Simulation summary

According to PBEsol on HSE06 geometries, a vacancy–silicon defect pair (V_O–Si_Al) in α-Al2O3 (charge 0, spin 1/2, about C1 symmetry) (remark: this charge is never the stable one) has a total spin population on the Al atoms of 0.40 electrons, a total spin population on the O atoms of 0.35 electrons and a total spin population on the Si atoms of 0.26 electrons.